At the r2SCAN level, Ag₃Sb [P4/mmm] shows a formation energy of 0.08 eV atom⁻¹. Experimentally, Ag3Sb (phase not stated) has a formation enthalpy of -23 kJ/mol (298 K).
According to PBE, TbHfF₇ [Imma] has a formation energy of -3.84 eV atom⁻¹.
According to a study of an altermagnet's splitting in HSE06 (with r2SCAN+U's k-mesh correction), MnCl2 [Pbcn] has an average altermagnetic spin splitting (HSE06) of 0.050 eV.
At the r2SCAN+rVV10 level, GdCu₂ [Imma] shows a formation energy of -0.20 eV atom⁻¹.
At the PBE+U level, PbFe₂F₆ [C2/c] (remark: the magnetic order is undecided) shows a maximum magnetic moment on an individual atom of 3.42 Bohr magnetons, a μ_0M_s of 0.00 T and a lowest energy among non-FM spin configurations, referenced to FM of 0.0 meV per magnetic atom.
According to PBE, Mg₂SF₂ [P3̄m1] has a net magnetization of 0.00 μ_B/atom.
According to PBE, CdTe [Fddd] has a crystallographic density Dx of 4.20 g/cc, an E_hull (compound itself excluded from the hull) of 142 meV atom⁻¹ and an E_coh of 1.90 eV atom⁻¹. Experiment gives CdTe (F-43m) a density of 5.849 g/cm³. Experiment gives CdTe (β, F-43m) a cohesive energy of 2.08 eV per atom (298 K).
According to r2SCAN+U, CoThI4Br2 [C2] has a mean atomic volume of 41.3 Å³ per atom.
At the HSE06 level, Cs₂Ca₃Ge₈ [C2/m] shows a computed direct band gap of 1.54 eV.
According to r2SCAN, FeB-type YNi [Pnma] has an elastic shear modulus of 23 GPa and a tensile modulus of 64 GPa.
According to r2SCAN, Be₄CoS₅ [I4̄] has a maximum magnetic moment on an individual atom of 2.33 Bohr magnetons, a μ_0M_s of 0.00 T and a lowest energy among non-FM spin configurations, referenced to FM of -2 meV per magnetic atom.
At the r2SCAN level, La₃Gd₃AuBi₂ [P6̄2m] shows a formation energy of -0.83 eV atom⁻¹.
According to r2SCAN, RbO₃ [Amm2] has a crystallographic density Dx of 2.87 g/cc, an E_hull (compound itself excluded from the hull) of 51 meV atom⁻¹ and an E_coh of 2.98 eV atom⁻¹.
According to r2SCAN+rVV10, La₂Te [I4/mmm] has a net magnetization of 0.00 μ_B/atom.
According to r2SCAN, Na₃Lu₄AuO₈ [R3̄m] has a net magnetization of 0.00 μ_B/atom.
At the r2SCAN+rVV10 level, Bi2MnO4 [P21] shows a maximum magnetic moment on an individual atom of 3.97 Bohr magnetons, a μ_0M_s of 0.00 T and a lowest energy among non-FM spin configurations, referenced to FM of -82 meV per magnetic atom.